DFT results

When L10 NiZn (space group P4/mmm) (+3% biaxial strain in the (001) plane, other dimensions held) is calculated with GGA-PBE, the calculated band gap is 0.00 eV. We ran RPBE on ordered AlP₀.₂₅As₀.₇₅ (space group Pmm2) (biaxially strained by +2.25% in the (001) plane, cell otherwise fixed) and found that its calculated band gap is 1.53 eV. We ran r2SCANh on Sn2SSe (space group Pmn21) and found that its calculated band gap is 1.37 eV. When InAlN2 (space group P3m1) (on the lattice of ScAlN2) is calculated with r²SCAN, the calculated band gap is 1.18 eV. As measured, Al0.5In0.5N (alloy, wurtzite, P63mc) has an optical gap of 2.56 eV (film, sputtered on sapphire, degenerate n-type 10^20-10^21 cm-3, Burstein-Moss shifted). When Fe₂Sr₃O₅Br₂ (space group I4/mmm) is calculated with PBE+D3(BJ) (remark: not the ground state), the calculated band gap is 0.00 eV. When BiSbO₂Se₂ (space group Cmmm) is calculated with HSE03, the calculated band gap is 0.00 eV. We ran SCAN on AuYS₂O₈ (space group Amm2) (at p = 10 GPa) and found that its calculated band gap is 1.79 eV. When AlGaIn₂Sb₄ (space group R3m) is calculated with r2SCANh, the calculated band gap is 0.48 eV. When Hg₉Co₂K (space group P6/mmm) (uniaxial strain ∥ [1-100]: +2%) is calculated with GGA-PBEsol, the calculated band gap is 0.00 eV. When NiMnPtCo (space group P4mm) is calculated with GGA-PBEsol, the calculated band gap is 0.00 eV. We ran HSE on BaPbTi2O6 (space group Pmm2) (+3% biaxial strain in the (100) plane, other dimensions held) and found that its calculated band gap is 3.66 eV. We ran DFT-LDA on HfTiCN (space group R3m) (lattice fixed to that of TiTaCN) and found that its calculated band gap is 0.00 eV. We ran HSE06@PBE on YCl3 (space group P63/m) (-0.8% uniaxial strain along [0001]) and found that its calculated band gap is 5.40 eV. We ran GGA-PBE on C15 Pd₂Ca (space group Fd-3m) (at p = 4.5 GPa) and found that its calculated band gap is 0.00 eV. When InGaPSb (space group R3m) (uniaxial strain ∥ [0001]: +1.6%) is calculated with HSE, the calculated band gap is 0.67 eV. When BST50 (space group P4/mmm) is calculated with HSEsol, the calculated band gap is 3.18 eV. In the lab, Ba0.5Sr0.5TiO3 (alloy, Pm-3m) shows an optical gap of 3.96 eV (film). We ran GGA-PBEsol on MoWHf₂N₄ (space group C2/m) (at p = 1.5 GPa) and found that its calculated band gap is 0.00 eV. When Zr₂GeSiO₈ (space group I-4) is calculated with DFT-LDA, the calculated band gap is 4.15 eV. When In2AlN2Sb (space group P3m1) is calculated with HSE, the calculated band gap is 0.00 eV. When FeNiB2 (space group Amm2) is calculated with WC, the calculated band gap is 0.00 eV. When KSbN₂O₈ (space group R-3) is calculated with PBE+D3(BJ), the calculated band gap is 2.18 eV. When Al₂BiLaO₆ (space group P4₂/mcm) (uniaxial strain ∥ [100]: +1.5%) is calculated with HSE06@PBE, the calculated band gap is 4.22 eV. When ordered Hf₀.₂₅Zr₀.₇₅O₂ (space group P-4m2) is calculated with RPBE, the calculated band gap is 4.15 eV. We ran HSE on zirconium silicate (space group F-43m) and found that its calculated band gap is 6.46 eV. Experimentally, ZrSiO4 (phase not stated) has a band gap of 6.5 eV. When PdBa₄O₆ (space group R-3c) (biaxially strained by +2.4% in the (10-10) plane, cell otherwise fixed) is calculated with HSE06@PBE, the calculated band gap is 2.89 eV. We ran r²SCAN on GePb₃C₃Sn (space group Pmm2) (uniaxial strain ∥ [100]: -2.25%, transverse dimensions constant) and found that its calculated band gap is 0.00 eV. We ran B3LYP on GaBNP (space group P-6m2) (lattice fixed to that of AlBNP) and found that its calculated band gap is 0.95 eV. When Pb₂ZrO₆ (space group C222) (at p = 1.5 GPa) is calculated with AM05, the calculated band gap is 1.80 eV. We ran optB88-vdW on NbWS4 (space group P-6m2) (at 1 GPa) and found that its calculated band gap is 0.00 eV. When NiSc₃Si₃ (space group C2/m) (biaxially strained by -4.5% in the (001) plane, cell otherwise fixed) is calculated with BLYP, the calculated band gap is 0.00 eV. When CdPbSeTe (space group P3m1) is calculated with GGA-PBE, the calculated band gap is 0.52 eV. When V₂CaPbO₆ (space group P4/mmm) is calculated with GGA-PBEsol, the calculated band gap is 0.00 eV.